First-principles data

PBE0-D3(BJ)//ωB97X-D3(BJ) run on unimolecular decomposition of CFClI2(g) to CFI2(g) and Cl(g) (remark: not checked against measurements) finished: bond dissociation energy D_0 = 3.03 eV
ωB97M-V//ωB97X-D3(BJ) run on gas-phase dissociation iPr-amd → (CH3)2CHNC(CH3)NC(CH3)2 + H, parent molecule: the neutral radical of the N,N'-diisopropylacetamidinato ligand (remark: not checked against measurements) finished: bond dissociation energy D_0 = 1.31 eV